With r2SCAN meta-GGA, we obtain for P hopping along the coincidence-site interface of Cu(111) with Si-terminated cubic 3C-SiC(111) (matched at 13:9 surface cells, rotated by 13.9°, SiC strained by -1.4% and -1.4%) (remark: this method missed its lab check; an idealized interface) a P–V pair migration energy along [-101] (Cu sites) of 1.43 eV and a P–V pair migration energy along [1-21] (Cu sites) of 1.43 eV.